Computed values

Compound & System & Method & Remark & Result \\
\hline
amorphous In-Zn oxide (In:Zn = 2:1) & In atom (bonded to 5 O; to 6 O without the defect; 2.49 Å from the defect) at an O vacancy (charge 0; the missing O was bonded to 4 In; nearest metals In at 2.0 Å, In at 2.0 Å, In at 2.5 Å, In at 2.6 Å and In at 3.3 Å) & DFT (r2SCAN) & such values missed their lab check, which had only other elements; a learned potential made the glass; it may ionize in a larger cell; includes a lasting rearrangement of the glass & ¹¹⁵In nuclear quadrupole coupling constant (C_Q) 280 MHz; electric-field-gradient (EFG) asymmetry η 0.33 \\
InGaZnO4 quenched into the amorphous state at 3 K ps⁻¹ & In atom (bonded to 6 O; to 7 O without the defect; 3.11 Å from the defect) at an O vacancy (charge 0; the missing O was bonded to 2 In and 1 Ga; nearest metals In at 1.4 Å, In at 2.3 Å, Ga at 2.4 Å, In at 3.1 Å and Zn at 3.2 Å) & DFT (r2SCAN) & such values missed their lab check, which had only other elements; a learned potential made the glass; the sign means little, as η is near 1 & ¹¹⁵In nuclear quadrupole coupling constant (C_Q) -164 MHz; electric-field-gradient (EFG) asymmetry η 0.90 \\
amorphous InGaO_x (In/Ga = 1/2) & In atom (bonded to 5 O and 1 H; to 5 O without the defect; 1.95 Å from the defect) at interstitial H (charge -1; as H on metal; nearest metals Ga at 1.7 Å, In at 1.9 Å, In at 2.4 Å, Ga at 2.9 Å and Ga at 3.4 Å) & HSE06 on r2SCAN geometries & such values missed their lab check, which had only other elements; a learned potential made the glass; usually not the lowest form at this charge & ¹¹⁵In nuclear quadrupole coupling constant (C_Q) -159 MHz \\
amorphous InGaO_x (In/Ga = 3/1) & In atom (bonded to 6 O; to 7 O without the defect; 2.56 Å from the defect) at an O vacancy (charge +2; the missing O was bonded to 3 In and 1 Ga; nearest metals In at 2.1 Å, In at 2.2 Å, In at 2.6 Å, Ga at 2.6 Å and In at 3.6 Å) & LAK on r2SCAN geometries & such values missed their lab check, which had only other elements; a learned potential made the glass; the sign means little, as η is near 1 & ¹¹⁵In nuclear quadrupole coupling constant (C_Q) 176 MHz \\
amorphous InGaZnO_x (In/Ga/Zn molar ratio 2/1/3) & In atom (bonded to 5 O; 3.85 Å from the defect) at an O vacancy holding one H (charge -1; as H on metal; the missing O was bonded to 1 In and 3 Zn; nearest metals In at 1.6 Å, Zn at 2.0 Å, Zn at 2.0 Å, Zn at 2.2 Å and Zn at 3.1 Å) & HSE06 on r2SCAN geometries & such values missed their lab check, which had only other elements; a learned potential made the glass; it may ionize in a larger cell; metals trap two of the electrons, and in HSE06 such forms are almost never as stable as charge +1 & ¹¹⁵In nuclear quadrupole coupling constant (C_Q) 136 MHz \\
amorphous InGaO_x (In/Ga = 2/1) & In atom (bonded to 5 O; 3.19 Å from the defect) at an O vacancy with one H 4.1 Å away (charge -1; as H on metal; the missing O was bonded to 1 In and 2 Ga; the metals nearest to the vacant site are In at 1.6 Å, In at 1.6 Å, In at 2.9 Å, In at 3.2 Å and Ga at 3.5 Å) & LAK on r2SCAN geometries & such values missed their lab check, which had only other elements; a learned potential made the glass; metals trap two of the electrons, and in HSE06 such forms are almost never as stable as charge +1 & ¹¹⁵In nuclear quadrupole coupling constant (C_Q) 192 MHz \\
amorphous InZnO_x (In/Zn = 5/1) & In atom (neighbours O at 2.11, 2.16, 2.19 and 2.24 Å; H at 1.78 Å; nearest metal In at 3.17 Å; 1.78 Å from the defect) at an O vacancy holding two H (charge +2; as one H on metal and a hydroxyl; the missing O was bonded to 3 In; nearest metals In at 2.0 Å, In at 2.3 Å, In at 2.7 Å, Zn at 2.8 Å and In at 3.5 Å) & HSE06 on r2SCAN geometries & such values missed their lab check, which had only other elements; a learned potential made the glass & ¹¹⁵In nuclear quadrupole coupling constant (C_Q) -290 MHz; electric-field-gradient (EFG) asymmetry η 0.43 \\
amorphous In-Ga-Zn oxide (In:Ga:Zn = 10:1:1) & In atom (bonded to 5 O at 2.01 to 2.33 Å), defect-free, quenched sample 6 & r2SCAN with semicore states & such values missed their lab check, which had only other elements; a learned potential made the glass & ¹¹⁵In nuclear quadrupole coupling constant (C_Q) -464 MHz \\